VAu3 (Pm-3m) was studied in r²SCAN, where its net moment equals 0.90 μB per atom.
Within r²SCAN, MgAgCd2Te4 (Ama2) is found to have a density of states within about 0.4 eV of the Fermi level of 0.463 states/eV per atom, a shear modulus (Hill average) of 9.14 GPa, a Young's modulus (Hill average) of 25.46 GPa, a Poisson's ratio (Hill average) of 0.393, a longitudinal speed of sound in a polycrystal of 3.128 km/s and a transverse speed of sound in a polycrystal of 1.312 km/s.